First-principles data

According to r2SCAN meta-GGA, Ba5Y8Zn4O21 [I4/m] (remark: without LO-TO splitting) has a maximum zone-center phonon frequency (no LO-TO splitting) of 598 cm⁻¹.

At the r2SCAN meta-GGA level, magnesium fluoride (MgF2) [#141] (at 300 K) shows a median free path of the heat carriers of 17 nm, a median v_g of heat-carrying phonons of 3.4 km s⁻¹ and a median lifetime of heat-carrying phonons of 5.1 ps.

According to r2SCAN meta-GGA, orthorhombic lead antimonate [#46] has a powder SHG coefficient of 1.25 pm/V, a d_max for E(2ω) ∥ E(ω) of 1.71 pm/V and a Miller coefficient of 0.020 pm/V.

According to HSE06 + spin-orbit coupling, electrons in Cu2HgGeTeSe3 [Cm] has a Seebeck coefficient α for a doping density of 1e+18/cm³ at 600 K of -294 μV K⁻¹, a Seebeck coefficient α for a doping density of 1e+19/cm³ at 600 K of -168 μV K⁻¹ and a Seebeck coefficient α for a doping density of 1e+20/cm³ at 600 K of -74 μV K⁻¹.